NbTi2ZrN4 (space group P4/mmm, no. 123); AM05; average DOS within approximately ±0.2 eV of the Fermi level: 0.410 states/eV per atom